Calculated properties

formula; case; functional; remark; result
Fe in place of Ti paired with a vacancy of O at the 180° domain wall on (100) in tetragonal PbTiO3; with a and b clamped to SrTiO3, charge +1, defect at (0.5, 0.5, 0.5) and (0, 0.5, 0.5) of the non-polar parent's cell, one defect per 65 Å² of wall; r²SCAN+rVV10; "not checked against measurements; uncorrected for its images' field, which can attract the wall"; "domain-wall binding energy of the defect (positive = bound) 0.336 eV; defect energy offset between the two domains, magnitude 0.001 eV"
Sr on the Hf sublattice at the 180° domain boundary on (010) in polar orthorhombic Hf0.5Zr0.5O2 (Pca2_1, No. 29); with the tetragonal pattern reversed and the polar layers in register, which is locally Pbca, cations ordered in planes that alternate along c, charge -2, defect at (0, 0, 0) of the non-polar parent's cell, one defect per 53 Å² of wall; LDA on r²SCAN+rVV10 geometries; "not checked against measurements; uncorrected for its images' field, which can attract the wall"; "domain-wall binding energy of the defect (positive = bound) 0.090 eV; defect energy offset between the two domains, magnitude 0.001 eV"
co-substituted Y_Al–O_N pair at the 180° (11-20) DW in wurtzite-phase AlN; the armchair inversion boundary, charge +1, defect at (0.333, 0.667, 0) and (-0.333, 0.333, 0) of the non-polar parent's cell, one defect per 107 Å² of wall; r²SCAN on r²SCAN+rVV10 geometries; "not checked against measurements; uncorrected for its images' field, which can attract the wall"; "domain-wall binding energy of the defect (positive = bound) 0.103 eV; defect energy offset between the two domains, magnitude 0.000 eV"
Al_Zr–V_O complex at the 180° (100) domain wall in orthorhombic Pca2_1 ZrO2; with the tetragonal pattern kept and the polar layers in register, charge +1, defect at (0, 0, 0) and (0.25, -0.25, 0.25) of the non-polar parent's cell, 3-fold O site, one defect per 51 Å² of wall; LDA on r²SCAN+rVV10 geometries; "not checked against measurements; the defect partly reverses its neighbours; the wall slides freely from some places; the fixed cell favours places midway through a step; uncorrected for its images' field, which can attract the wall"; domain-wall binding energy of the defect (positive = bound) 0.243 eV
proton bound to O at the 180° domain wall on (11-20) in R3c LiNbO3; the Y wall, charge +1, defect at (0.875, 0.25, 0.625) of the non-polar parent's rhombohedral cell, one defect per 82 Å² of wall; r²SCAN on r²SCAN+rVV10 geometries; "not checked against measurements; uncorrected for its images' field, which can attract the wall"; "domain-wall binding energy of the defect (positive = bound) 0.042 eV; defect energy offset between the two domains, magnitude 0.000 eV"
Gd on the Zr sublattice at the 180° domain boundary on (010) in polar orthorhombic ZrO2 (Pca2_1, No. 29); with the tetragonal pattern kept and the polar layers in register, charge -1, defect at (0, 0, 0) of the non-polar parent's cell, one defect per 54 Å² of wall; HSE06 on r²SCAN+rVV10 geometries; "not checked against measurements; the wall slides freely from some places; uncorrected for its images' field, which can attract the wall"; domain-wall binding energy of the defect (positive = bound) 0.181 eV
Si_Hf–V_O complex at the 180° (010) domain wall in orthorhombic Pca2_1 HfO2; with the tetragonal pattern reversed and the polar layers in register, which is locally Pbca, charge 0, defect at (0, 0, 0) and (0.25, -0.25, -0.25) of the non-polar parent's cell, 3-fold O site, one defect per 53 Å² of wall; r²SCAN on r²SCAN+rVV10 geometries; "not checked against measurements; the defect partly reverses its neighbours"; "domain-wall binding energy of the defect (positive = bound) -0.023 eV; defect energy offset between the two domains, magnitude 0.038 eV"
N on the O sublattice at the 180° domain boundary on (010) in polar orthorhombic HfO2 (Pca2_1, No. 29); with the tetragonal pattern reversed and the polar layers in register, which is locally Pbca, charge -1, defect at (0.25, 0.75, 0.25) of the non-polar parent's cell, 3-fold O site, one defect per 53 Å² of wall; r²SCAN+rVV10; "not checked against measurements; uncorrected for its images' field, which can attract the wall"; "domain-wall binding energy of the defect (positive = bound) 0.049 eV; defect energy offset between the two domains, magnitude 0.000 eV"